DFT results

LAK on r2SCAN geometries gives an O atom (bonded to 2 Ga and 1 Zn; 3.02 Å from the defect) at an O vacancy holding one H (charge -1; as H on metal; the missing O was bonded to 1 Ga and 3 Zn; nearest metals Zn at 2.0 Å, Ga at 2.0 Å, In at 2.1 Å, Zn at 2.8 Å and Ga at 2.9 Å) in a-InGaZnO4 (cooling rate 3 K/ps) (remark: such values missed their lab check; a learned potential made the glass; metals trap two of the electrons, and in HSE06 such forms are almost never as stable as charge +1) a quadrupole coupling C_Q of ¹⁷O of 4.54 MHz.